Calculated properties

We ran r2SCAN on CoPdNi4 in No. 65 (+2.25% biaxial strain in the (001) plane, other dimensions held) (remark: without LO-TO splitting) and found that its highest-frequency Γ mode without LO–TO splitting is 247 1/cm.
We ran PBEsol on Sr2GaGe in Amm2 and found that its DOS near EF (about ±0.2 eV) is 0.421 states/eV per atom, its mean magnitude of the group velocity on the Fermi surface is 3.234 10⁵ m/s, its GH is 27.20 GPa, its polycrystalline Young's modulus (Hill) is 65.77 GPa, its direction-averaged ωp is 2.094 eV and its bulk resistivity × MFP, directional mean is 41.13 10⁻¹⁶ Ω m².
When Ga3VO7 in R3m (+1% biaxial strain in the (11-20) plane) is calculated with PBEsol, the average volume per atom is 12.0 Å^3/atom.
We ran LDA on CrSi2 in I4/mmm and found that its ΔEf is -0.41 eV per atom. Measurements on CrSi2 (P6222) find a formation enthalpy of -23.1 kcal/mol (298 K).
We ran PBEsol on Al2NP in Pmn21 and found that its frequency of the lowest Γ-point optical mode (negative values denote imaginary frequencies) is 81.47 1/cm, its directionally averaged lattice thermal conductivity κL at 300 K is 28.45 W/mK and its Tr(κL)/3 at 300 K with zero isotopic mass variance is 28.46 W/mK.
We ran HSE06 on In2Ga4NP4As in P1 (-1% biaxial strain in the (100) plane) and found that its computed minimum direct band gap is 1.107 eV, its strain energy is 2.079 meV/atom and its average in-plane stress (σxx + σyy)/2 (tensile > 0) is -1.635 GPa.
When V4ZnGeC2 in P-6m2 is calculated with PBEsol, the average volume per atom is 11.6 Å^3/atom.
When ordered Cs0.5K0.5NaTe in No. 99 is calculated with MS0, the average volume per atom is 38.3 Å^3/atom.
We ran r2SCAN on ordered Mg0.4Hg0.4Zn0.2Te in No. 160 and found that its ΔEf is -0.60 eV per atom.
When Hf2GaBi3 in No. 115 (-3% biaxial strain in the (001) plane) is calculated with PBEsol, the frequency of the lowest Γ-point optical mode (negative values denote imaginary frequencies) is 65.05 1/cm.
We ran vdW-DF3-opt2 on CdHg4S4Se in R3m (remark: doubtful: it includes the strain energy of another functional's geometry) and found that its ΔEf is -0.26 eV per atom.
We ran TM on MgCd2Te3 in No. 36 and found that its average volume per atom is 34.0 Å^3/atom.
We ran HSE06 on Sn3Ge3Si2 in P3m1 and found that its frequency of the lowest Γ-point optical mode (negative values denote imaginary frequencies) is 41.46 1/cm.
When ordered Mg0.25Hg0.75Se0.25Te0.75 in No. 38 is calculated with PBEsol, the bulk modulus B0 is 42 GPa.
We ran r2SCAN on ordered YSc0.5In0.5N2 in No. 99 (+1% biaxial strain in the (001) plane) and found that its strain along the (001) plane normal is -0.687 %.
When Ag3BiSe4 in No. 12 is calculated with LDA, the average volume per atom is 21.8 Å^3/atom.
We ran HSE06+D3 on OF2 in I41/amd (at 0.5 GPa) and found that its average volume per atom is 16.0 Å^3/atom.
When K2LiAs in No. 160 is calculated with PBEsol, the bulk modulus B0 is 10 GPa.
We ran r2SCAN on SrAs2SeS3 in No. 1 and found that its mean Se NN distance is 2.487 Å.
We ran HSE06 on KCuGaBO4 in No. 82 and found that its computed band-gap energy is 2.79 eV.
We ran LDA on Ag3Cu in I4/mmm and found that its ΔEf is 0.07 eV per atom.
When Zn2SnPbSb4 in No. 82 is calculated with PBEsol, the average volume per atom is 31.7 Å^3/atom.
We ran HSE06 on wurtz-stannite AgCd2GaSe4 in No. 31 and found that its average volume per atom is 27.1 Å^3/atom.
We ran r2SCAN+SOC on LaAgNiZn in R3m and found that its DOS near EF (about ±0.2 eV) is 0.613 states/eV per atom and its mean magnitude of the group velocity on the Fermi surface is 4.328 10⁵ m/s.
When ZrPd2Sn in No. 194 is calculated with optB86b-vdW, the average volume per atom is 18.5 Å^3/atom.
We ran PBEsol on TmBi2O4Br in No. 123 and found that its ΔEf is -1.98 eV per atom.
When BeCdSe2 in No. 115 (+0.5% biaxial strain in the (001) plane) is calculated with r2SCAN, the computed minimum direct band gap is 2.037 eV.
We ran PBEsol on Fr2KSbH2F4 in No. 139 and found that its average volume per atom is 21.4 Å^3/atom.
We ran r2SCAN on Ni4Au in No. 166 (at 8 GPa) and found that its volume strain εV is -3.773 %.
We ran PET-MAD-S 1.6 (machine-learned potential) on CdLa2N2 in No. 139 (remark: doubtful: it relaxed to a cell whose proportions differ from the given one's by over 8%) and found that its ΔEf is -1.14 eV per atom.
We ran PBEsol on CrTiSi3C5 in P3m1 and found that its frequency of the lowest Γ-point optical mode (negative values denote imaginary frequencies) is 80.61 1/cm.
We ran r2SCAN on MgLi5 in No. 189 (on the lattice of MgSn5) (remark: without LO-TO splitting) and found that its highest-frequency Γ mode without LO–TO splitting is 237 1/cm.